Simulation summary

Task: estimate the r²SCAN+rVV10 result for Mo(CO)6 adsorbed on bare θ-TaN(0001), ending in Ta (molecular adsorbate, areal density 1.12 nm⁻²) (remark: the program warned about an electronic state; partly dissociated, with a bond stretched by over 18%; the surface is metastable, as it has a lower form; at best metastable, as a reacted form is lower in r2SCAN+rVV10).
Answer: shortest bond length between an Mo atom of the adsorbate and an Ta atom of the surface 2.69 angstrom, shortest bond length between an O atom of the adsorbate and an Ta atom of the surface 2.06 angstrom, shortest bond length between an C atom of the adsorbate and an Ta atom of the surface 2.09 angstrom, maximum change in Mo–C bond length upon adsorption 0.397 angstrom and maximum change in C–O bond length upon adsorption 0.259 angstrom